DFT results

Task: estimate the SevenNet-0 (machine-learned potential) result for TaRuBa2O6 in P4/mmm (+2.4% biaxial strain in the (001) plane).
Answer: total energy per atom referenced to zero strain 13.34 meV per atom and average in-plane stress (σ_xx + σ_yy)/2 (tensile > 0) 6.259 GPa

Q: What does DFT (LDA) give for ordered Sn0.5Si0.5O2 in Cmmm (-0.5% biaxial strain in the (001) plane)?
A: The total energy per atom referenced to zero strain is 0.683 meV per atom and the average in-plane stress (σ_xx + σ_yy)/2 (tensile > 0) is -2.285 GPa.